- tetragonal BaCu2AsP (I4mm, no. 107): LDA formation energy -0.6 eV per atom
- tetragonal Ti2NbAl5 (I4/mmm, no. 139): GGA-PBEsol formation energy -0.4 eV per atom